r2SCAN+rVV10 predicts that a free-standing (011) film of 8 cation layers cut from monoclinic (P21/c) HfO2 (with 1 NH3 taken up on each face per 37 Å² cell) (remark: not checked against measurements) has a diagonal component of the surface stress tensor along the 5.09 Å cell edge (tension positive) of -2.53 N/m, a surface stress component perpendicular to the 5.09 Å axis (positive in tension) of 1.94 N/m and an absolute in-plane shear surface stress parallel to the 5.09 Å cell edge of 0.04 N/m. HSE06 on r2SCAN geometries predicts that an O atom (bonded to 1 In, 1 Ga and 2 Zn at 1.87 to 2.12 Å) in amorphous InGaZnO4 (defect-free, quenched sample 6) (remark: such values missed their lab check; a learned potential made the glass) has a ¹⁷O NMR quadrupolar coupling parameter C_Q of 3.68 MHz. r2SCAN+rVV10 gives the reaction MoOF4 → MoF4* + O* at a full inhibitor layer of aniline (bound by aniline → C6H6N* + ½ H2; 2.6 per nm²) on clean (110) facet of Mo (slab cell with a surface area of 1.54 nm²) (remark: not checked against measurements; an unconfirmed saddle) a transition-state energy relative to the separated reactants of -0.75 eV and an inhibitor-induced shift in transition-state energy (inhibited minus uninhibited surface, each at its best site) of 3.33 eV. ωB97M-V//ωB97X-D3(BJ) predicts that the gas-phase dissociation AlHEt⁺ → AlEt⁺ + H (remark: not checked against measurements) has a dissociation energy D_0 of 2.93 eV.